Computed values

With SevenNet-0 (machine-learned potential), we obtain for monoclinic InAg2AuO2 [P21/m, no. 11] a volume per atom of 18.4 Å^3/atom.

Calculations on Cl substituting for S in Be3CS [P3m1] (under -1.2% of biaxial strain in the (0001) plane (on the ordered crystal's own axes), 16.7% Cl) with PBE+D3(BJ) (remark: doubtful) yield a c lattice constant of 6.625 Å, an average nearest-neighbor distance at the 3-coordinate dopant site of 2.198 Å and an atomic volume change ΔΩ/Ω_0 of 11.08 %.

With PBEsol, we obtain for trigonal ScAl3O6 [P-3m1, no. 164] a unit-cell parameter a of 3.116 Å and a c lattice constant of 11.58 Å.

With LDA, we obtain for a two-dimensional structure of ScSbS2Te (remark: doubtful) a CBM depth below vacuum of 5.03 eV.